First-principles data

compound & symmetry & theory & Hill shear modulus [GPa] & E$_{VRH}$ [GPa] & Poisson's ratio (Voigt–Reuss–Hill average) & aggregate compressional wave velocity V$_{P}$ [km/s] & S-wave velocity of the polycrystalline material [km/s] & θ$_{D}$ from the mean sound velocity [K] \\
\hline
monoclinic TiNbMo$_{2}$ & P2/m & PET-OMAD-S (machine-learned potential) & 49.15 & 135.5 & 0.378 & 5.361 & 2.374 & 317.7 \\